Ta$_5$W in P4/mmm was studied in DFT (r2SCAN), where its DOS within ~0.2 eV of E$_F$ equals 1.069 states/eV per atom.
Within SevenNet-l3i5 (machine-learned potential), elpasolite Cs$_2$KGaF$_6$ is found to have a V/N of 19.2 Å3/atom.
Within hybrid DFT (HSE06), Ti$_2$CuPdAl$_2$ in C2/m is found to have a net magnetic moment μ of 0.51 Bohr magnetons per atom.
Within DFT-PBEsol, In3GaAlN5 in R3m (+3% biaxial strain in the (10-10) plane, other dimensions held) is found to have a lowest ω$_{opt}$(Γ) (< 0 if imaginary) of 59.73 cm-1.
Within RPA@r²SCAN, CrMo$_4$ in R$\bar{3}$m is found to have a formation energy per atom of 0.03 eV/atom.
Within PET-MAD-S 1.6 (machine-learned potential), Hg$_2$Zn$_4$S$_5$Se in R3m (remark: without LO-TO splitting) is found to have an ω$_{max}$(Γ) of 334 cm-1.
Within hybrid DFT (HSE06), MnRuBi4 in P2/m (remark: not the ground state) is found to have a calculated band gap of 0.00 eV.
Within DFT (r2SCAN), ScZrIn in P6$_3$/mmc is found to have a c-axis resistivity–mean free path product of 6.943 10⁻¹⁶ Ω m².